According to r²SCAN+rVV10, a Hf atom (bonded to 4 Cl, and to N and O of the surface) of intact adsorbed HfCl4 on α-cristobalite SiO2(101) with 4.9 NH2 per nm² (coverage 0.61 per nm²) (remark: one of several forms of this termination; the surface is metastable, as it has a lower form) has a Hf-Cl bond length (min) of 2.32 angstrom, a length of the longest hafnium–chlorine bond of 2.40 angstrom, an adsorbate–surface Hf–N bond length of 2.34 angstrom, an adsorbate–surface Hf–O bond length of 2.58 angstrom and a height along the surface normal, measured from the adsorbate-free slab's topmost heavy atom of 1.2 angstrom.